According to DFT (r2SCAN), Li3OsO4 (space group P2/c) has a ΔE_f of -1.79 eV per atom.
According to DFT (r2SCAN), BaC₂NiO₆ (space group P3̄1c) has a ΔE_f of -1.89 eV per atom.
According to DFT (r2SCAN), H₃Ti₃Tl (space group Pm3̄n) has a ΔE_f of -0.38 eV per atom.
According to r²SCAN+U, CoMn₃Na₂O₈ (space group C2/m) has a ΔE_f of -1.85 eV per atom.
At the DFT (r2SCAN) level, Sc2CF2 (space group P-3m1) shows a ΔE_f of -2.70 eV per atom.
According to DFT (r2SCAN), germanium monophosphide (GeP) (space group C2/m) has a ΔE_f of 0.04 eV per atom.
According to DFT (r2SCAN), C₄Lu₃ (space group P4/mmm) (non-spin-polarized) has a ΔE_f of -0.47 eV per atom.
At the DFT (r2SCAN) level, half-Heusler BiMnPt shows a ΔE_f of -0.39 eV per atom.